Computed values

Q: What does r²SCAN0 give for Ca2HfO4 (space group Pbam)?
A: The total magnetic moment per atom is 0.00 Bohr magnetons per atom.

Q: What does r2SCAN give for the (0 0 1) face of SrRhAl4 (space group Pmma)?
A: The work function φ is 2.58 eV.

Q: What does HSE06 give for CaNiSi2O6 clinopyroxene (remark: without scattering by spins)?
A: The κph(300 K) along a from HSE06 Boltzmann transport calculations is 5.92 W/mK, the HSE06 phonon thermal conductivity in the b direction at 300 K from Boltzmann transport theory is 5.36 W/mK, the c-axis lattice thermal conductivity at 300 K from the Boltzmann transport equation with HSE06 is 9.64 W/mK, the isotopically pure mean κL at 300 K (HSE06, BTE) is 7.09 W/mK and the largest principal value of the lattice thermal conductivity tensor at 300 K (HSE06, phonon BTE) is 9.83 W/mK.

Task: estimate the Boltzmann equation in r²SCAN, with S's mass set to 127.6 result for ordered CuGaTe1.5S0.5 (space group C2) (temperature: 300, mass of: S, mass: 127.6).
Answer: off-diagonal share of the phonon thermal conductivity at 300 K from r2SCAN Boltzmann transport with one atomic species assigned a different mass 1.12 %, four-phonon contribution to the total scattering rate of heat-carrying phonons at 300 K with one element's mass modified (BTE, r2SCAN) 12.6 %, phonon mean free path at 50% cumulative lattice thermal conductivity at 300 K (BTE, r2SCAN, one element's mass changed) 100.2 nm, lattice thermal conductivity along the a axis at 300 K from the Boltzmann transport equation in r2SCAN with the atomic mass of one element changed 8.17 W/mK, b-axis lattice thermal conductivity at 300 K (BTE, r2SCAN) with the atomic mass of one element changed 7.50 W/mK and lattice thermal conductivity along the c axis at 300 K (BTE, r2SCAN, one element's mass modified) 7.57 W/mK

Task: estimate the r²SCAN+rVV10 result for Pb3SnTe4 (space group P4/mmm).
Answer: cell volume per atom 33.8 Å3/atom

Q: What does r²SCAN+U give for RaCu(AsO4)F (space group P212121)?
A: The cell volume per atom is 14.4 Å3/atom.

Q: What does r2SCAN give for Fe14CoSi (space group Cmmm)?
A: The crystallographic density Dx is 7.78 g cm⁻³, the formation energy with respect to competing phases is 14 meV per atom, the cohesive energy (E_coh) is 4.76 eV atom⁻¹ and the DOS at EF is 0.52 per eV per atom.

Task: estimate the r2SCAN result for AgBTe2 (space group I-42d).
Answer: r2SCAN-BTE κl ∥ a at 300 K 1.54 W/mK, κ_lat,b (300 K, BTE, r2SCAN) 1.54 W/mK, lattice thermal conductivity along [001] at 300 K obtained by solving the BTE with r2SCAN force constants 1.22 W/mK, MFP below which phonons contribute 50% of κ_lat at 300 K (r²SCAN, BTE) 19.4 nm, Tr(κL)/3 of the isotopically pure material at 300 K (BTE, r2SCAN functional) 1.47 W/mK and proportion of heat-carrying phonon scattering due to four-phonon interactions in an r2SCAN BTE calculation at 300 K 16.5 %

Task: estimate the r2SCAN result for Zr2CdN (space group P63/mmc).
Answer: crystallographic density Dx 7.31 g cm⁻³, formation energy with respect to competing phases -2 meV per atom, cohesive energy (E_coh) 5.39 eV atom⁻¹ and DOS at EF 0.37 per eV per atom

Q: What does r²SCAN+DMFT at 600 K with J = 0.55 eV and a fixed double counting give for ZrMn6GaSn5 (space group P-6m2) (j: 0.55, double counting: fixed, bands: r2scan, kelvin: 600, wavelength: 5000)?
A: The paramagnetic gap from the DMFT optics calculation is 0.0 eV, the DMFT-calculated reflectivity R at λ = 5000 nm is 79 %, the DMFT-calculated linear absorption coefficient for 5000 nm light is 21.7 per μm, the DMFT optical spectral weight below 0.5 eV relative to band theory is 66 %, the DMFT solar absorptance of a flat metal surface is 45 % and the light transmittance τv (metal film, thickness 10 nm, DMFT) is 20 %.

Task: estimate the isotropic Eliashberg theory in r²SCAN result for Ca3Cu4Si4 (space group Immm).
Answer: isotropic Eliashberg Tc (r2SCAN) 0.5 K

Task: estimate the BSE on r²SCAN result for HfP2S6 (space group Fdd2).
Answer: S K-edge linear dichroism 0.45 Mb and BSE depth of the lowest-energy S K-edge XAS peak below the CBM 1.1 eV

Task: estimate the r²SCAN, from the Fermi surface result for Ti3Ru4Si (space group R-3m).
Answer: direction-averaged plasma frequency 0.62 eV

Task: estimate the r²SCAN+rVV10 result for PrY3S6 (space group P21/m) (remark: 4f levels left out).
Answer: calculated bandgap energy 1.31 eV

Task: estimate the r²SCAN+rVV10 result for the (1 0 1) face of HfMoGe (space group Pnma).
Answer: work function φ 3.92 eV

Task: estimate the r2SCAN result for BaNdAl3O7 (space group Cmm2).
Answer: cell volume per atom 14.0 Å3/atom